Calculated properties

reaction H2* + F* → HF* + H* on Al-terminated RuAl(100); RPBE//rev-vdW-DF2 (remark: the top lies below the separated reactants or products); ETS − EIS, with the reactants adsorbed separately as the initial state 1.51 eV
bare Co(0001), C atom (in C2H6Si; bonded to 3 H and Si; one of 2 alike) of the adsorbed product of the step SiMe3* → SiMe2* + Me* (earlier: SiMe3(NMe2) dissociates at its bond to NMe2), coverage 1.19 per nm²; RPBE ΔSCF on r²SCAN+rVV10 geometries (remark: not checked against measurements; the product may have lower forms); C 1s core-electron binding energy shift (ΔCEBE) from C with 3 H and one Si as bonded neighbours in an isolated DMATMS molecule, adsorbate-free work function added -1.06 eV
an O vacancy with added N near the interface of amorphous SiO2 on amorphous InGaZnO4, 2.2 Å into the amorphous InGaZnO4 from interface 1; r2SCAN (remark: one site in one model; includes a wider rearrangement of the stack; not checked against measurements); dissociation energy for release of a free N atom, defect charge q = +1 in both initial and final states 3.35 eV
amorphous phase of In-Ga-Zn-O with 10:1:1 cation stoichiometry, O atom (neighbours Ga at 1.86 Å (which has 4 O), In at 2.08 Å (3 O), In at 2.10 Å (4 O); 3.23 Å from the defect) at an O vacancy holding one H (charge 0; as H on metal; the missing O was bonded to 3 In; nearest metals In at 2.1 Å, In at 2.1 Å, In at 3.1 Å, In at 3.7 Å and Ga at 3.7 Å); HSE06 on r²SCAN geometries (remark: a learned potential made the glass; it may ionize in a larger cell; this form is never the stable one in HSE06); local s spin magnetization inside the PAW sphere 0.009 electrons; atomic p spin population (PAW sphere) 0.034 electrons
free-standing (101) slab of tetragonal (P42/nmc) Hf0.5Zr0.5O2 with 8 cation layers, indexing cell: 3.6 × 3.6 × 5.2 Å, cation order: alternating Hf/Zr planes, H2O coverage: 4 per 45 Å² cell on each face; r²SCAN+rVV10 (remark: not checked against measurements); mean interplanar spacing of cation planes 1 and 2 over both film surfaces, indexed from each surface inwards 2.975 Å; mean interplanar spacing of cation planes 2 and 3 over both film surfaces, indexed from each surface inwards 2.954 Å; mean interplanar spacing of cation planes 3 and 4 over both film surfaces, indexed from each surface inwards 2.948 Å; mean interplanar spacing of cation planes 4 and 5 over both film surfaces, indexed from each surface inwards 2.947 Å
pristine copper (111) substrate, C atom (bonded to 2 H, N and C; one of 2 alike) of intact adsorbed ethylenediamine, surface coverage 1.14 nm⁻²; RPBE ΔSCF on r²SCAN+rVV10 geometries (remark: not checked against measurements; the hole is probably overscreened in this small cell); core-level C 1s binding-energy shift (relative to C bonded to 2 H, N and C in gaseous ethylenediamine, after adding the adsorbate-free surface's work function) 0.02 eV
GaN in the wurtzite structure with 2.08% of its cations and 2.08% of its nitrogen atoms removed to form compensating vacancies, stress: 0, cell: Ga47N47, polarization switching: homogeneous, path: via layered hexagonal; LDA; spontaneous polarization Ps (half the switched charge along c) 131.2 μC/cm²
the gas-phase dissociation InMe2(OSiMe3)⁻ → InMe2 + OSiMe3⁻; ωB97M-V//ωB97X-D3(BJ) (remark: not checked against measurements); D(0 K) 2.01 eV
tetragonal pentamolybdenum trisilicide (I4/mcm), monocrystalline with (110) top facet, current flow along [001], zero surface specularity; r²SCAN + a Boltzmann size-effect model (remark: not checked against measurements; its bulk resistivity comes from a calculation that missed its lab check); ρ(295 K) of a square wire, w = h = 5 nm 81.5 uOhm cm; ρ(295 K) of a square wire, w = h = 10 nm 64.1 uOhm cm; ρ(295 K) of a square wire, w = h = 20 nm 55.7 uOhm cm
isolated slab with 16 metal-atom layers built from bulk ferroelectric Pca21 ZrO2 in the (110) orientation, c as the polar axis, unpassivated; r²SCAN on r²SCAN+rVV10 geometries (remark: not checked against measurements); γ_surf (mean of both faces) 1.66 J m-2; relative energy with the bulk monoclinic (P21/c) phase set to zero 290.0 meV per cation; E(parent bulk) − E(monoclinic P21/c bulk) 50.0 meV per cation; vacuum-level difference ΔE_vac between the two sides (absolute value) 0.01 eV
aqueous conversion of [Pt(C3H2O4)(H2O)2] (square planar, singlet, ligand bound by 2 carboxyl O) to [Pt(C3H3O4)(OH)(H2O)2] (square planar, singlet, ligand bound by 1 carboxyl O, protonated at carboxyl O), balanced by liquid water; ligand, in any protonation state: malonate; r²SCAN-D4/SMD//B3LYP-D4 with no outer waters (remark: not checked against measurements; a structure keeps a stray imaginary mode); standard Gibbs energy change (ΔG°, 25 °C) 25.8 kJ mol⁻¹
TiN (100), bare, reaction RuCp2 → C10H9Ru* + H* (by C-H scission, on the surface's metal atoms; RuCp2 = bis(cyclopentadienyl)ruthenium) at a full inhibitor layer of trimethoxy(propyl)silane (bound by Si(nPr)(OMe)3 → SiC5H13O2* + CH3O*; 1.7 per nm²), 1.78 nm² slab cell, gas phase at 10 Pa; transition-state theory on rev-vdW-DF2//r²SCAN+rVV10 (remark: not checked against measurements; no saddle was found; the products lie above the transition state; with estimated vibrations); log10 γ (γ = reaction probability per collision) at 250 °C -21.1
hydrogen as an impurity at the Σ = 11 (113) symmetrical tilt boundary about [1-10] in b.c.c. molybdenum, interstitial solute, 1.01×10¹⁴ atoms/cm²; r2SCAN; shortest H–Mo interatomic distance 2.04 Å; Bader-analysis charge state of the hydrogen solute (negative = electrons gained) -0.44 e; additional expansion perpendicular to the boundary plane vs. the clean boundary 0.00 Å
O at the coincidence interface of Rh(111) with N-terminated TiN(111), one solute atom per 1.00 nm², matched at 16:13 surface cells, rotated by 13.9°, TiN strained by -0.4% and -0.4%; r2SCAN (remark: this method missed its lab check; an idealized interface, with no sites tried inside the TiN; the host has moments that may be an artifact); Rice-Wang change in work of separation per solute atom, solute on the TiN fracture surface (negative if embrittling) -0.63 eV; change in interfacial work of separation ΔW_sep per area, solute on the TiN side after fracture -0.10 J m-2
amorphous Al2O3 with 7.2 OH/nm², reaction C3H9OSi* + H2 → C3H10OSi + H* at a full inhibitor layer of (dimethylamino)trimethylsilane (bound by SiMe3(NMe2) + H* → SiC3H9* + C2H7N; 2.7 per nm²), 1.11 nm² slab cell, gas phase at 10 Pa; transition-state theory on optB88-vdW//r²SCAN+rVV10 (remark: r2SCAN+rVV10 missed its lab check on layers' densities and losses; one patch of a glass that a learned potential made; the slab has a lower form); Arrhenius activation energy for reaction from the adsorbed state (250 °C) 2.12 eV; lg(k/s⁻¹) for the reaction starting from the adsorbed state, 250 °C -10.2; log10 of the back-reaction rate constant in s⁻¹ at 250 °C 10.1; log10 γ (γ = reaction probability per collision) at 250 °C -22.0
CH2CHCHCH2* on Si-terminated t-MoSi2(112); rev-vdW-DF2; closest C(ads)–Si(surf) contact 1.96 Å; r_max(C–C), adsorbate-internal bonds 1.48 Å
Ge(100)-(2×1) with coadsorbed OH and H (one pair per dimer, all OH along one edge of the dimer row), band of the symmetric C-H stretch of CH3 bonded to N (6 modes per cell) at the reacting site after the step O-H* + Hf(NMe2)4 → O-Hf(NMe2)3* + HNMe2, cell covering 1.3 square nanometres; rev-vdW-DF2 (remark: the product may have lower forms); harmonic freq. (intensity-weighted avg.) 2853 1/cm
monoclinic ZrO2 of space group P21/c doped with La (3.12% of cation sites) and Ga (3.12% of cation sites), compensated by vacancies on 1.56% of O sites, cell and ions relaxed to zero stress, single Zr30LaGaO63 SQS cell; r2SCAN (remark: not checked against measurements); smallest of the three pseudocubic lattice parameters 5.160 Å; intermediate pseudocubic lattice parameter 5.217 Å; longest pseudocubic lattice parameter 5.348 Å
dissociation of adsorbed AlHBr2 into AlBr2* and H* on Al-terminated Al3Ta(110); RPBE//rev-vdW-DF2 (remark: this method puts whole depositions too far uphill); surface reaction energy ΔE, each adsorbate in its own cell 0.65 eV
β-phase Si3N4 (0001) surface functionalized with OH at 6.0 groups/nm² and NH at 6.0 groups/nm², etch step (*N)2(*NH)Si(OH) + HCl(g) → (*N)2(*NH)SiCl + H2O(g) (HCl replacing OH), computational cell spanning 1.50 nm² in the surface plane; transition-state theory on RPBE//r²SCAN+rVV10 (remark: r2SCAN+rVV10 missed its lab check on barriers; a lower path may exist; the surface is metastable, as it has a lower form); log10 of the reaction rate per free site in s⁻¹ from the gas phase at 1 Torr and 25 °C -33.4; log10 of the reaction rate per free site in s⁻¹ from the gas phase at 1 Torr and 250 °C -18.0; log10 of the reaction rate per free site in s⁻¹ from the gas phase at 1 Torr and 600 °C -9.8
pair of neutral V and Cs atoms in vacuum, minimum-energy electronic state among those found; scalar-relativistic r²SCAN; HOMO eigenvalue at an interatomic distance of 0.3 Å -6.06 eV; HOMO eigenvalue at an interatomic distance of 0.35 Å -5.41 eV; HOMO eigenvalue at an interatomic distance of 0.4 Å -4.15 eV; HOMO eigenvalue at an interatomic distance of 0.45 Å -3.91 eV; HOMO eigenvalue at an interatomic distance of 0.5 Å -3.57 eV; HOMO eigenvalue at an interatomic distance of 0.6 Å -4.29 eV
the reaction AlH(CH3)Br* → Al(CH3)Br* + H* on Al-terminated γ-TiAl(110); harmonic transition-state theory on r²SCAN+rVV10//rev-vdW-DF2 (remark: the same calculation in rev-vdW-DF2 missed its lab check on barriers; the slab's lower magnetic state isn't used); decadic logarithm of the forward rate coefficient in s⁻¹ at 200 °C 13.0; decadic logarithm of the forward rate coefficient in s⁻¹ at 300 °C 13.1; decadic logarithm of the forward rate coefficient in s⁻¹ at 400 °C 13.1; log10 of the site-normalized backward rate constant in s⁻¹ at unit coverages, 300 °C 8.2; log10 of the reactive sticking probability at 300 °C 0.0
a (100) superlattice of rutile TiO2 and SiO2, 1 and 1 cation planes in turn, stress-free, space group Cmmm, the ideal rutile cell's axes; r²SCAN+rVV10 (remark: this method missed its lab check; undoped rutile TiO2 comes out much too soft); polar soft-mode frequency ωSM along a 261 1/cm; frequency of the b-polarised soft phonon 261 1/cm; polar soft-mode frequency ωSM along c 129 1/cm; ratio of the soft-mode dielectric strength to the ionic permittivity along a 0.59; soft-mode share of the b-axis lattice permittivity 0.59; fraction of the c-axis ionic permittivity due to the soft mode 0.89
Ir(MeCp) adsorbed on Ir(211); rev-vdW-DF2; d_min(Ir_ads-Ir_surf) 2.63 Å; maximum Ir-C bond length within the adsorbate 2.26 Å; r_max(C–C), adsorbate-internal bonds 1.49 Å